DFT (LDA) predicts that cesium dibromoiodide (CsIBr2) (space group P63/mmc, #194) has a theoretical VBM–CBM gap of 1.99 eV. r2SCAN0 gives ordered In0.2Ga0.4Al0.4N (space group Cm, #8) a theoretical VBM–CBM gap of 3.82 eV. DFT-HSE06 predicts that Mg2Zn3Te5 (space group Imm2) has a theoretical VBM–CBM gap of 2.53 eV. r2SCAN0 gives Rb2Na2SeTe (space group P4mm) (on the lattice of Cs2Na2SeTe) a theoretical VBM–CBM gap of 3.48 eV.